According to r2SCAN ΔSCF on r2SCAN+rVV10 geometries, a surface Mo atom (bonded to 10 Mo, and to Al of the adsorbate; 0.1 Å below the adsorbate-free surface's top heavy atom) beside intact adsorbed AlMe2(OiPr) on pristine molybdenum (110) substrate (at a coverage of 0.89/nm²) (remark: its lab check passed, but had no case like this; at best metastable, as a reacted form is lower) has a core-level Mo 3d5/2 binding energy (from the Fermi level, calibrated to one measured line) of 227.43 eV, a core-level Mo 3d5/2 binding-energy shift (relative to the substrate's own line) of -0.47 eV, an initial-state part of the Mo 3d5/2 shift (relative to the substrate's own line) of -0.42 eV and a final-state (screening) part of the Mo 3d5/2 shift (relative to the substrate's own line) of -0.05 eV.